formula	symmetry	functional	remark	energy of mixing from In2Si2O7 and Y2Si2O7 in the C2/m structure [meV/atom]
YInSi2O7	#5	LDA	doubtful: it includes the strain energy of another functional's geometry	5.725